monoclinic C₃N₃Ti₅V [#6], neutral vacant nitrogen site (Va_N) (next to 5 Ti and 1 V), periodic cell with 24 atoms by DFT-PBEsol -> electronic DOS in a window of about ±0.4 eV centered on the Fermi energy 0.358 states/eV per atom
hexagonal Si₂Y by WC -> electronic DOS in a window of about ±0.4 eV centered on the Fermi energy 0.527 states/eV per atom
Pd3Te2 [Cmcm], Pt substituting for Pd (9-fold site), 5.56% Pt by DFT-PBEsol -> electronic DOS in a window of about ±0.4 eV centered on the Fermi energy 0.531 states/eV per atom
cubic GaOSc₃ [#221], neutral vacant oxygen site (VO), periodic cell with 40 atoms by DFT-r2SCAN -> electronic DOS in a window of about ±0.4 eV centered on the Fermi energy 0.689 states/eV per atom
L12 Pt3Ag [Pm-3m], Li substituting for Pt, 1 in 24 by r2SCAN+D3(BJ)+SOC -> electronic DOS in a window of about ±0.4 eV centered on the Fermi energy 0.843 states/eV per atom
triclinic Hf₁₃Re₂Te₁₀ [#1], near pair by DFT (LDA) -> electronic DOS in a window of about ±0.4 eV centered on the Fermi energy 0.482 states/eV per atom
rhombohedral Cm₃CdO₄ [#166], neutral Cm at the cadmium position (CmCd), periodic cell with 32 atoms by PBEsol+U (remark: doubtful) -> electronic DOS in a window of about ±0.4 eV centered on the Fermi energy 0.268 states/eV per atom, spin polarization near EF -1.72 %
tetragonal CaPt₂Y [#123], neutral yttrium-on-platinum antisite (YPt), periodic cell with 32 atoms by BEEF-vdW -> electronic DOS in a window of about ±0.4 eV centered on the Fermi energy 0.508 states/eV per atom
orthorhombic As₂CaCu₂ [#67], zinc at the copper position (ZnCu) (5-fold site), 1 out of 12 by DFT (LDA) -> electronic DOS in a window of about ±0.4 eV centered on the Fermi energy 0.272 states/eV per atom
monoclinic Ge₃Te₄ [#12] by DFT-PBEsol -> electronic DOS in a window of about ±0.4 eV centered on the Fermi energy 0.417 states/eV per atom
tetragonal CuGa₂LaZn [#119], neutral copper-on-gallium antisite (CuGa), periodic cell with 25 atoms by r2SCAN+SOC -> electronic DOS in a window of about ±0.4 eV centered on the Fermi energy 0.470 states/eV per atom
Ti5Ta5W2 [C2/m], neutral W-on-Ta antisite (site 3 of 3), 36-atom cell by r2SCAN+SOC -> electronic DOS in a window of about ±0.4 eV centered on the Fermi energy 1.245 states/eV per atom
monoclinic Al₂Ca₃Ga₄ [#12], neutral carbon in an interstitial position (Cᵢ), periodic cell with 27 atoms by r2SCAN+SOC -> electronic DOS in a window of about ±0.4 eV centered on the Fermi energy 0.347 states/eV per atom
tetragonal Fe₅Si₃ [#140], gallium at the silicon position (GaSi) (next to 8 Fe and 2 Si), 1 out of 12 by DFT-HSE06 (remark: doubtful: the cells may be in different spin or electronic states, so their differences needn't come from the stated change) -> electronic DOS in a window of about ±0.4 eV centered on the Fermi energy 0.277 states/eV per atom, spin polarization near EF -10.91 %, net spin magnetisation per cell 42.59 μ_B, largest local magnetic moment (spin contribution) 2.639 μ_B
Mn5Si3-type Nb₅Si₃, hafnium at the niobium position (HfNb) (8-fold site), 5% Hf doping by r2SCAN-L -> electronic DOS in a window of about ±0.4 eV centered on the Fermi energy 0.731 states/eV per atom
Ti3Ga5 [Pmmm] by r2SCAN+SOC -> electronic DOS in a window of about ±0.4 eV centered on the Fermi energy 0.476 states/eV per atom
rutile O₂Ru, arsenic at the ruthenium position (AsRu), 1 out of 8 by r2SCAN+D3(BJ)-ATM -> electronic DOS in a window of about ±0.4 eV centered on the Fermi energy 0.541 states/eV per atom
orthorhombic STi₃ [#63], phosphorus at the sulfur position (PS), 1 out of 6 by DFT-PBEsol -> electronic DOS in a window of about ±0.4 eV centered on the Fermi energy 0.839 states/eV per atom
orthorhombic Co₄Ge₄Hf₃ [#71], neutral cobalt-on-hafnium antisite (CoHf) (12-fold site), periodic cell with 33 atoms by DFT-r2SCAN -> electronic DOS in a window of about ±0.4 eV centered on the Fermi energy 0.579 states/eV per atom, spin polarization near EF -21.42 %, net spin magnetisation per cell 11.78 μ_B, largest local magnetic moment (spin contribution) 1.870 μ_B
tetragonal MnPt₂Sc [#123], molybdenum at the manganese position (MoMn), 1 out of 8 by DFT-PBEsol -> electronic DOS in a window of about ±0.4 eV centered on the Fermi energy 0.643 states/eV per atom, spin polarization near EF -32.02 %, largest local magnetic moment (spin contribution) 3.698 μ_B
tetragonal In₂NiTe₄ [#82], iodine at the tellurium position (ITe), 1 out of 20 by optPBE-vdW -> electronic DOS in a window of about ±0.4 eV centered on the Fermi energy 0.676 states/eV per atom, spin polarization near EF -29.42 %, net spin magnetisation per cell 6.436 μ_B, largest local magnetic moment (spin contribution) 0.771 μ_B
orthorhombic Al₈MoTaTi₂ [#25], zinc at the aluminum position (ZnAl) (site 3 of 8), 1 out of 16 by BEEF-vdW -> electronic DOS in a window of about ±0.4 eV centered on the Fermi energy 0.521 states/eV per atom
2Ha-Se₂Ta, oxygen at the selenium position (OSe), 1 out of 16 by BEEF-vdW -> electronic DOS in a window of about ±0.4 eV centered on the Fermi energy 0.631 states/eV per atom
HfV2Ga4 [I4/mmm], neutral Hf vacancy, 28-atom cell by DFT-PBEsol -> electronic DOS in a window of about ±0.4 eV centered on the Fermi energy 0.518 states/eV per atom